Computed values

PBE0-D3(BJ)/SMD//B3LYP-D4 with 12 explicit outer waters predicts that the reaction [MoO3(OH)]⁻ + H4SiO4 ⇌ [MoO3(H3SiO4)]⁻ + H2O in aqueous solution (ligand, in any protonation state: silicate) (remark: not checked against measurements, and ωB97M-V/SMD's mean absolute error on binding constants is 1.8 log units) has a base-10 logarithm of the equilibrium constant at 25 °C of 1.0. PBE0-D3(BJ)//ωB97X-D3(BJ) predicts that the ReOF2⁺ + O + 2e⁻ channel in electron ionization of gaseous ReO2F2 (remark: not checked against measurements; a ground state's spin is unsure) has a 0 K thermochemical limit for the reaction of 15.15 eV. DFT-PBEsol gives Al/Ta co-substituted rutile TiO2 (1 Al and 1 Ta per 8 f.u., each replacing one Ti) (lowest arrangement found, (110) film at 0% biaxial strain, space group Cm, the ideal rutile cell's axes a ≤ b) (remark: not checked against measurements; for one orientation of the dopants) a unit-cell edge length a of 4.592 Å, a unit-cell dimension b of 4.592 Å, a unit-cell dimension c of 2.949 Å, a V per formula unit of 31.10 Å^3 and a max. cell-angle deviation from 90° of 0.2 deg. DFT-HSE06 gives the F_{i} defect in InGaZnO4 in P2/m, no. 10 (Ga and Zn ordered in rows, charge +2, spin 3/2, about Cs symmetry, nucleus: O with 2 Ga at 1.84 to 2.09 Å and 1 Zn at 2.24 Å, 5.75 Å from the atom with the most spin, mean of 2 alike) a ¹⁷O principal hyperfine coupling constant (smallest in magnitude) of 14.3 MHz, a principal component of A(¹⁷O) with the second-largest magnitude of 14.6 MHz, a ¹⁷O HFC principal value Aii (greatest in magnitude) of -78.1 MHz and a core correction A1c to the ¹⁷O Fermi-contact hyperfine coupling of 26.8 MHz. r2SCAN-D4/SMD//B3LYP-D4 gives the H3O⁺-assisted cleavage of the Si–N bond of SiF3-NHSiH3 (a Si3N4 model cluster) by H3PO4 in water (3 further explicit waters, etchant at 1 mol/L, its parts already together, associative path) (remark: this method missed its lab check; ωB97M-V's Si-N barriers are far below those from measured etch rates) a free energy of activation ΔG_act (25 °C, max. rise from reactants or any prior minimum) of 53.1 kJ mol⁻¹ and a log10(k_Eyring/s⁻¹) per bond at 25 °C with 1 mol/L pre-associated etchant of 3.5. LAK + Boltzmann transport gives TiN/Ir(111) interface with fcc Ir and a thin melt-quenched TiN layer (layer of 45 atoms per nm², mean of 2 samples, 102 Å² surface cell) (remark: the same calculation in r2SCAN missed its lab check; a learned potential made the layer; so thin a layer can crystallize, which makes the result depend on the cell) a diffusivity of surface scattering, 1 - p (0 if perfectly specular) of 0.684 and a thickness-normalised excess resistivity Δρ·d for one surface of a thick film of 4.05 μΩ cm nm. r2SCAN on r2SCAN+rVV10 geometries predicts that 2H-MoTe2 (P63/mmc) with a substitutional Re_Mo density of 5.4×10²⁰ cm⁻³ (4.17% of the Mo sublattice) (bulk layered crystal, periodic array of neutral dopants, at the undoped r2SCAN+rVV10 lattice, site symmetry mm2, no spin-orbit coupling) (remark: not checked against measurements; another form is close in energy, and other methods may prefer it; other states lie between the host-like edges) has a calculated ΔEg on doping (host-like band edges) of 0.005 eV. PBEsol + Boltzmann transport with a constant mean free path gives Nb5B6 in Cmmm (r2SCAN structure, axes a < c < b) (remark: the same calculation in r2SCAN missed its lab check) an apparent carrier density 1/(e·abs(⟨RH⟩)) at 295 K of 2.22 ×10²² cm⁻³ and a Hall mobility per nm of mean free path at 295 K of 2.26 cm²/(V s). B2GP-PLYP-D3(BJ)//ωB97X-D3(BJ) gives the gas-phase dissociative electron attachment e⁻ + Se(OH)(OiPr) → Se(OiPr)⁻ + OH (remark: not checked against measurements) a 0 K thermochemical limit for the reaction of 1.02 eV. DFT-r2SCAN predicts that ZrCo3B2 in P6/mmm (remark: not checked against measurements; the lattice has imaginary phonons at 295 K in one or more functionals) has a Sharvin conductance per unit area through the (0001) plane of 1.12 ×10¹⁵ S/m², a Sharvin conductance per unit area through the (10-10) plane of 0.411 ×10¹⁵ S/m², a Sharvin conductance per unit area through the (11-20) plane of 0.406 ×10¹⁵ S/m², a Sharvin conductance per unit area through the (10-11) plane of 0.960 ×10¹⁵ S/m² and an average Sharvin conductance per unit area over all plane orientations of 0.716 ×10¹⁵ S/m². LAK ΔSCF on r2SCAN geometries predicts that indium gallium oxide (amorphous, 1 In per 1 Ga) (defect-free) (remark: such values missed their lab check; a learned potential made the glass) has a change in the mean binding-energy difference O 1s less In 3d (relative to crystalline In2O3, highest of 4 quenched samples) of 0.11 eV and a 1σ variation of the shift in mean ΔBE(O 1s − In 3d) across 4 quenched models of 0.05 eV. rev-vdW-DF2//r2SCAN+rVV10 gives the reaction O-[C3H9Si]* + Hf(NMe2)4 → O-Hf(NMe2)3* + [C3H9Si]NMe2 (Hf(NMe2)4 = tetrakis(dimethylamido)hafnium) at a full inhibitor layer of (diethylamino)trimethylsilane (bound by SiMe3(NEt2) + H* → SiC3H9* + C4H11N; 2.5 per nm²) on a-HfO2 with a surface OH coverage of 6.7 per nm² (1.19 nm² cell) (remark: not checked against measurements; an unconfirmed saddle; one patch of a glass that a learned potential made; other bonds change too) an apparent barrier (transition state vs. separated reactants) of 1.05 eV and an ETS − EIS, with the adsorbed state as initial state (IS) of 1.77 eV. scalar-relativistic Hartree-Fock predicts that a single gas-phase pair of neutral He and Ar atoms (lowest electronic state found, relative to the separate atoms) (remark: the same calculation in r2SCAN missed its lab check on noble gases' repulsion below 80 eV) has a pair interaction energy at an interatomic distance of 0.6 Å of 78.11 eV, a pair interaction energy at an interatomic distance of 0.7 Å of 50.78 eV, a pair interaction energy at an interatomic distance of 0.8 Å of 36.04 eV, a pair interaction energy at an interatomic distance of 0.9 Å of 27.44 eV, a pair interaction energy at an interatomic distance of 1 Å of 20.89 eV and a pair interaction energy at an interatomic distance of 1.1 Å of 15.60 eV. r2SCAN + a Boltzmann size-effect model predicts that LiBi in P4/mmm ((100) top surface, current along [010], single crystal with fully diffuse surfaces) (remark: not checked against measurements; its bulk resistivity comes from a calculation that missed its lab check) has a ρ_film (5 nm, 295 K) of 14.2 μΩ·cm, a ρ_film (10 nm, 295 K) of 11.9 μΩ·cm and a ρ_film (20 nm, 295 K) of 10.8 μΩ·cm. rev-vdW-DF2 predicts that IrH* -> Ir* + H* on IrAl(110) terminated by both Al and Ir has a r(Ir···H) of the scissile bond in the transition structure of 2.09 Å, a modulus of the imaginary harmonic frequency of the transition structure on a rigid slab of 309 cm^-1, a q_ads(TS), net Bader charge of -1.16 e and a ZPE difference between transition state and initial state of -0.05 eV. transition-state theory on ωB97M-V//r2SCAN+rVV10 predicts that the reaction O-H* + HfCl4 → O-HfCl3* + HCl at a full inhibitor layer of butylphosphonic acid (bound by BuPO3H2 + OH* → PC4H10O3* + H2O; 3.4 per nm²), less one molecule per cell, on a-SiO2 with a surface OH coverage of 4.1 per nm² (1.45 nm² cell, gas at 10 Pa) (remark: not checked against measurements; one patch of a glass that a learned potential made; the slab has a lower form; with estimated vibrations) has a log10 of the first-order rate constant for reaction of the adsorbed species, in s⁻¹, at 250 °C of -0.6. transition-state theory on optB88-vdW//r2SCAN+rVV10 gives the reaction MoO2Cl2 → MoO2Cl* + Cl* at a full inhibitor layer of aniline (bound by aniline → C6H6N* + ½ H2; 2.6 per nm²) on bare (110) face of molybdenum (1.54 nm² cell, gas at 10 Pa) (remark: not checked against measurements; from a constrained structure, not a true saddle; the adsorbed precursor is ionized, so this holds only at about one per cell; the product can fall back, so it assumes a further step that takes 1 s; the top may be a constrained point on the way into the layer; with estimated vibrations) a log10 of net reaction events per site per second at 250 °C, disregarding competing reactions of -8.7, a log10 of net reaction events per site per second at 400 °C, disregarding competing reactions of -10.0 and a log10 of net reaction events per site per second at 550 °C, disregarding competing reactions of -10.7. DFT-PBEsol gives randomly distributed substitutional Al on Nb sites in Al3Nb in I4/mmm, no. 139 (D022 structure, 3.1 per 100 lattice sites, or 12% of the Nb sites) a smallest nearest-neighbour separation between niobium atoms of 3.76 Å, a d_min(Nb–Al) of 2.68 Å and a smallest nearest-neighbour separation between aluminum atoms of 2.67 Å. harmonic transition-state theory on rev-vdW-DF2 gives the loss of one H atom from adsorbed CH3CH(CH2)OH to the Rh(111) surface, leaving CH3C(CH2)OH* and H* (remark: this method missed its lab check on barriers) a log₁₀ of the forward rate constant kf (s⁻¹) at 200 °C of 9.6, a log₁₀ of the forward rate constant kf (s⁻¹) at 300 °C of 10.2, a log₁₀ of the forward rate constant kf (s⁻¹) at 400 °C of 10.7 and a log10(k_rev/s⁻¹) at 300 °C, per site at unit coverages of 6.2. PBE0-D3(BJ)//ωB97X-D3(BJ) predicts that gaseous Hf(MeCp)(NMe2) (name: (dimethylamido)(methylcyclopentadienyl)hafnium) (remark: a ground state's spin is unsure) has a triplet energy relative to the singlet (without ZPE) of 0.05 eV. HSE06 on r2SCAN geometries predicts that an O atom (bonded to 2 In and 1 Ga; 3.15 Å from the defect) at interstitial H (charge -1; as H on metal; nearest metals Zn at 1.8 Å, In at 1.9 Å, Ga at 2.9 Å, Zn at 3.1 Å and In at 3.1 Å) in amorphous In-Ga-Zn-O (In:Ga:Zn = 3:2:1) (remark: such values missed their lab check; a learned potential made the glass; usually not the lowest form at this charge) has a ¹⁷O NMR quadrupolar coupling parameter C_Q of 6.24 MHz. DFT-PBEsol predicts that Y,Si-codoped polar orthorhombic (Pca2_1) ZrO2 with Y on 6.25% and Si on 3.12% of the cation sites and compensating vacancies on 1.56% of the O sites (stress-free, one quasi-random Zr29Y2SiO63 cell) has a tr(ε^S)/3 (static, relative) of 27.8, a low-frequency dielectric constant along [100], the long axis, at constant strain of 22.6, a static dielectric constant along b at fixed strain of 28.8 and a clamped static relative permittivity along the polar axis c of 32.0. HSE06 on r2SCAN+rVV10 geometries predicts that a rutile (001) TiO2/GeO2 SL (7 and 1 cation planes in turn, stress-free, space group C2/m) (remark: not checked against measurements) has a calculated electronic band gap of 3.40 eV. BEEF-vdW on rescaled rev-vdW-DF2 geometries predicts that outward diffusion of C at the Ir(111) surface (1.7 C atoms/nm², from its most stable site 2.15 to 4.3 Å deep to that up to 2.15 Å deep) has an effective barrier for the overall process, ZPE not included of 2.21 eV. rev-vdW-DF2//r2SCAN+rVV10 gives the etch step *ReF5 + *F → ReF6(g) (the Re is an adatom, and takes F from the terrace) on Re(0001) with 3.8 F per nm² on its terrace (1.05 nm² cell) (remark: not checked against measurements; the open-shell product is less sure; the product is barely a minimum) a desorption energy of the volatile product of 1.75 eV. LDA on r2SCAN+rVV10 geometries predicts that bulk polar orthorhombic (Pca21) Hf0.5Zr0.5O2 (remark: not checked against measurements) has an energy measured from that of the bulk P21/c monoclinic structure of 43.3 meV per cation. HSE06-D3//r2SCAN+rVV10 gives ZnEt2 adsorbed on Si0.5Ge0.5(100), with OH on each dimer's Si and H on its Ge, on alternate sides of the row (coverage 0.82 per nm², intact) (remark: not checked against measurements; one random arrangement of the alloy; at best metastable, as a reacted form is lower in r2SCAN+rVV10) an E_slab+ads − E_slab − E_ads,free of -0.87 eV. PBE0-D3(BJ)/SMD//B3LYP-D4 gives the aqueous cleavage of the Ge-Ge bond of GeH2F-GeH3 (a cluster model of germanium) by water (3 further explicit waters, in pure water, associative path) (remark: this method missed its lab check; in ωB97M-V/SMD it lies below a neighboring minimum, so is no barrier from that side) a G_rel of the 1st TS (Ge–O formation with 2-fold H transfer, 25 °C, separated reactants as reference) of 77.5 kJ mol⁻¹ and a free energy of the H-transfer transition state TS3 relative to the isolated reactants at 25 °C of 128.0 kJ mol⁻¹. HSE06 on r2SCAN geometries predicts that an O atom (bonded to 3 Ga; 2.40 Å from the defect) at interstitial H (charge -1; as H on metal; nearest metals Ga at 1.5 Å, Ga at 2.9 Å, Ga at 2.9 Å, Ga at 3.0 Å and Ga at 3.3 Å) in am-Ga2O3 (remark: such values missed their lab check; a learned potential made the glass; usually not the lowest form at this charge) has a ¹⁷O NMR quadrupolar coupling parameter C_Q of 5.86 MHz. DFT-PBEsol predicts that a 6-atom Cu cluster on Si(111), with one H on each top Si atom (lowest form found, unreacted with the surface) (remark: the same calculation in r2SCAN+rVV10 missed its lab check; a larger cell may hold a lower, longer shape; rests on an intact structure that is metastable against reacting with the surface) has an energy per metal atom referenced to the bulk phase of the metal of 1.22 eV, an Eb = (E_slab + n E_atom − E_cluster/slab)/n of 2.86 eV, an energy required to break up into separate 4- and 2-atom clusters on the surface of 2.02 eV and an energy required to break up into separate 3- and 3-atom clusters on the surface of 2.18 eV. a mean-field microkinetic model on rev-vdW-DF2 (worse than guessing on published processes) predicts that Ru(acac)3-based thermal ALD of ruthenium on ruthenium (0001) with O3 as the reactant gas (doses: 10 Pa for 2 s then 100 Pa for 10 s, with 5 s purges, acac: acetylacetonate) (remark: this model missed its lab check; the model has no sink for the precursor's carbon, so any that stays limits growth; no sign that the precursor is stable; rests on which adsorbates are assumed to crowd each other; the precursor may go on decomposing, so the real window may end far lower; the film may be impure) has an upper edge of the ALD window within the scanned range of 50 to 400 °C of 400 °C. r2SCAN-D4/SMD//B3LYP-D4 gives the hydrolytic cleavage of the Si–N bond in water, aided by H3PO4, at a SiH-NH vertex of the otherwise H-capped Si4(NH)6 cage used to model silicon nitride (3 further explicit waters, etchant at 1 mol/L, associative path) (remark: this method missed its lab check; the change with temperature is unreliable; rough, as its top isn't a saddle; ωB97M-V's Si-N barriers are far below those from measured etch rates) a per-bond log10 TST rate (rate in s⁻¹) for 1 M etchant at T = 80 °C of 9.9 and a per-bond log10 TST rate (rate in s⁻¹) for 1 M etchant at T = 160 °C of 8.8.